Computed values

Compound, Space group, Case, Method, Remark, Result, experiment
1T-silicon ditelluride, -, -, r2SCAN+D4, -, compression modulus 31 GPa, -
Ti₃NbO₇N, #8, -, r2SCAN, -, compression modulus 197 GPa, -
trimagnesium dibismuthide, #137, -, r2SCAN, -, heat of formation -0.33 eV/atom, Mg3Bi2 (P-3m1): formation enthalpy = -126.8 kJ/mol
Cu₂GaBS₄(121) surface, #82, -, r2SCAN, may be polar, surface energy per unit area 0.73 J/m2, -
Nb2Ru4CdSn, I41/amd, -, r2SCAN+rVV10, -, crystallographic density D_x 10.85 g/cm³; signed distance to the hull of all other phases (positive above) -33 meV per atom; E_coh per atom 5.94 eV/atom, -
AlTiBO₅, #2, -, r2SCAN+U, -, theoretical minimum direct energy gap 3.18 eV, -
GaAl₂BO₆, #62, -, "r2SCAN with the gap of HSE06, with independent particles", -, maximum principal long-wavelength index of refraction 1.75; WDD single-effective-oscillator energy E_o 14.0 eV, -
Sn₄SbTe₇, #164, -, r2SCAN+rVV10, -, heat of formation -0.22 eV/atom, -
PtTe, #166, -, PBEsol, -, resistivity ρ at 300 K 12.3 μΩ-cm, -
Ge3AsTe3, R3m, -, rev-vdW-DF2, -, heat of formation -0.07 eV/atom, -
Cs₃SbF₆, #4, -, r2SCAN, -, volume per atom 22.6 A^3/atom, -
In₂SnTe₃, #139, -, "Eliashberg theory (on r2SCAN's linear response, with PBEsol's spin-orbit correction)", -, "r2SCAN electronic specific heat coefficient γ, including any spin-orbit correction 7.98 mJ/(mol K²); anisotropic Migdal–Eliashberg critical temperature T_c (r²SCAN, SOC-corrected where applicable) 2.3 K; electron-phonon coupling constant λ 0.71; superconducting transition temperature from isotropic Eliashberg theory 2.3 K; r2SCAN London penetration depth λ_L in the clean limit, including any SOC correction 58 nm; r2SCAN superconducting coherence length in the clean limit, including any spin-orbit correction 288 nm", -
MgTiNi₂Bi₂, #122, -, r2SCAN, -, total magnetic moment per atom 0.00 μ_B/atom, -
Li₂CuTaTe₂S₂, #35, -, HSE06, -, total magnetic moment per atom 0.00 μ_B/atom, -
KGeNbO₅, #33, -, r2SCAN+rVV10, -, heat of formation -2.45 eV/atom, -
stalderite (TlCuZn₂As₂S₆), -, -, r2SCAN, -, heat of formation -0.50 eV/atom, -
La3BiS6, R-3, -, "PBEsol, with the gap widened to HSE06's", -, electronic part of the relative permittivity after widening the bandgap to that of HSE06 6.2; static relative permittivity ε_r with the bandgap opened to match HSE06 17.3, -
GaGeSe, P-3m1, -, "r2SCAN+D4 with independent particles and HSE06's gap, where absorption reaches 1 per μm", -, optical absorption edge taken at α = 1 μm⁻¹ 1.26 eV, -
Pd₃SnO₈, #31, -, "derived from AMSET without the carriers' screening of phonons (r2SCAN's bands fitted to HSE06's, with spin-orbit coupling), and from the phonons' Boltzmann equation (r2SCAN)", -, maximum n-type thermoelectric figure of merit at 900 K (κ_L scaled from 300 K) 0.16, -
GaVO₃, #2, temperature: 300, "Boltzmann equation in PET-OMat, on a structure that the potential relaxed and DFT didn't", without scattering by spins, "mean phonon thermal conductivity κ_ph at 300 K from the Peierls-Boltzmann equation with a learned interatomic potential 20.75 W/m-K; κ_L along the highest-κ_L direction (BTE, MLIP, 300 K) 31.48 W/m-K; Boltzmann-transport lattice thermal conductivity κ_l along the poorest-conducting direction at 300 K from a machine-learned force field 13.90 W/m-K; anisotropy factor κ_lat(max)/κ_lat(min) at T = 300 K from the BTE with MLIP force constants 2.26; MLIP-BTE average κ_lat at 300 K with no isotope scattering 20.97 W/m-K; phonon thermal conductivity along a at 300 K from the BTE with MLIP force constants 31.47 W/m-K", -
Al₂Te₅, #87, "gap: HSE06, wavelength: 280, period: 100, width: 30, height: 150", "Meep, on r2SCAN+rVV10 with the gap of HSE06", -, wire-grid extinction ratio (ER) at λ = 280 nm 28.9 dB; wire grid polarizer transmission (280 nm) 51 %, -
Ta₂ZnGa₅, #115, -, r2SCAN, -, compression modulus 144 GPa, -
Ti₄O₅N₂, #2, temperature: 300, r2SCAN, -, "r2SCAN Boltzmann-transport lattice thermal conductivity κ_l along the best-conducting direction at 300 K 3.79 W/m-K; isotopically pure average lattice thermal conductivity at 300 K (r2SCAN, BTE) 3.32 W/m-K; four-phonon scattering rate of heat-carrying phonons normalized to their total rate at 300 K (Boltzmann equation, r2SCAN functional) 12.2 %; phonon mean free path at 50% cumulative lattice thermal conductivity at 300 K (BTE, r2SCAN) 24.4 nm; r2SCAN phonon thermal conductivity in the a direction at 300 K from Boltzmann transport theory 3.36 W/m-K; κ_ph(300 K) parallel to b from the Peierls–Boltzmann equation at the r²SCAN level 3.23 W/m-K", -
bismuth metasilicate, #36, -, r2SCAN, -, crystallographic density D_x 7.82 g/cm³; signed distance to the hull of all other phases (positive above) 11 meV per atom; E_coh per atom 4.91 eV/atom, -